MgSc4Al5 (P4/mmm), (110) surface, 6.7 Å film by r2SCAN -> density of states within about 0.2 eV of the Fermi level 0.700 states/eV per atom
monoclinic SrMoO₄ (P2₁/c) by HSE06 -> theoretical smallest direct gap 5.962 eV
monoclinic BaSbAs₂ (C2/m), neutral C at an interstitial site (Cᵢ), 32-atom supercell, referenced to the pure elements by HSE06 (remark: doubtful: it includes the strain energy of another functional's geometry) -> formation energy 3.32 eV
Pt3PdSe8, sheet by LDA -> ionization energy 5.86 eV